First-principles data

## Hg2Mg3S4Se (space group I-4m2, #119)
DFT-PBEsol results
volume: 24.3 Å³/atom

## HfTiO4 (space group P-42_1m, #113), under biaxial strain of +0.8% in the (001) plane
DFT-PBEsol results
energy relative to the unstrained cell: 1.455 meV/atom
mean in-plane stress, positive in tension: 2.877 GPa

## Ta4Al3 (space group I4/mmm, #139)
PET-OMAD-S (machine-learned potential) results
shear modulus (Hill average): 40.90 GPa
Young's modulus (Hill average): 112.4 GPa
elastic constant C11: 173.1 GPa
elastic constant C12: 160.7 GPa
elastic constant C13: 104.2 GPa
elastic constant C33: 257.5 GPa

## Ca3GeO5 (space group P-43m, #215), under biaxial strain of -1.5% in the (001) plane
rigid-ion Morse (force field) results
energy relative to the unstrained cell: 1.259 meV/atom
mean in-plane stress, positive in tension: -0.924 GPa

## hexagonal Al4SiC4, under biaxial strain of -3% in the (0001) plane
DFT-HSE06 results
mean electron effective mass: 0.33 m_e

## LaMoN3 (space group P2_1/m, #11), under biaxial strain of -2% in the (001) plane
DFT-HSE06 results
longest distance from La to its first shell of neighbours: 2.514 Å

## ZnCrF6 (space group R-3)
DFT-HSE06 results
computed band gap: 3.16 eV

## ZrMn6GaGe5 (space group P-6m2)
SevenNet-0 (machine-learned potential) results
volume: 14.2 Å³/atom

## Ag4Au5Cu (space group P2/m, #10)
EAM (force field) results
volume: 16.3 Å³/atom

## LaPtGeSi (space group Cmcm)
optB86b-vdW results
volume: 20.4 Å³/atom

## ZnInSbSe (space group R3m)
SevenNet-l3i5 (machine-learned potential) results
volume: 30.8 Å³/atom

## CoPS (space group P2_1/c, #14)
DFT-PBEsol results
volume: 13.0 Å³/atom